According to MACE-MPA-0+D3(BJ) (machine-learned potential), Cs3Au2I in P4/mmm has a lowest optical phonon at the zone centre (negative if imaginary) of 26.24 cm⁻¹. At the DFT (r2SCAN) level, Rb₈SeSTe₂ in No. 10 shows a volume of 46.6 Å³ per atom.